Mn2Hg5 (P4/mbm), (100) face, 14.6 Å film
functional: PBEsol
density of states within about 0.2 eV of the Fermi level: 0.641 states/eV per atom
spin polarisation near the Fermi level: -41.86 %
largest spin moment on one atom: 3.833 μB

Ti2Te3 (C2/m)
functional: r²SCAN
formation energy: -0.82 eV/atom

CaMgIn (P-62m), (10-10) face, 20.7 Å film
functional: r²SCAN
mean distance to the nearest neighbour: 3.074 Å
distance between the film's outermost nuclei: 19.44 Å
shortest distance between two atoms: 2.933 Å

Y3Pd2Al (P4/mmm), (110) face, 9.8 Å film
functional: MS-B86bl
work function: 3.14 eV

Sb2Se3 (P21/c), two-dimensional crystal, 1 layer
functional: HSE06+D3(BJ)
calculated smallest direct gap: 2.083 eV
expt.: bulk Sb2Se3 (phase not stated): smallest direct gap = 1.17 eV (polycrystal, stoichiometric)

HfAgZn (I4mm), neutral hydrogen at an interstitial site, 27-atom cell
functional: PBEsol
density of states within about 0.4 eV of the Fermi level: 0.690 states/eV per atom

LaRu2GeSi (I4mm)
functional: r²SCAN
density of states within about 0.2 eV of the Fermi level: 0.400 states/eV per atom

Fe2Pt3 (Fdd2), (100) face, 6.9 Å film
functional: HSE06
calculated band gap: 0.00 eV

TaMoCo3Al7 (P1), silicon on the aluminum site (next to 10 Al, 1 Mo and 1 Ta), 1 in 21
functional: MS-PBEl
remark: doubtful: it includes the strain energy of another functional's geometry
substitution energy: 0.18 eV

K3ReH6 (Fm-3m), Sr substituting for K (6-fold site), 1 in 12
functional: r²SCAN
remark: doubtful: the cells may differ in a second way, such as a distortion that only some of them made, so their differences needn't come from the stated change
substitution energy: -0.71 eV

YNb2Al4 (I4/mmm), W substituting for Nb, 1 in 8
functional: r²SCAN
substitution energy: 0.45 eV

Sc4Co3Ga (P4/mmm), zinc on the gallium site, 1 in 4
functional: PBEsol
density of states within about 0.4 eV of the Fermi level: 0.551 states/eV per atom
spin polarisation near the Fermi level: 9.77 %
largest spin moment on one atom: 0.400 μB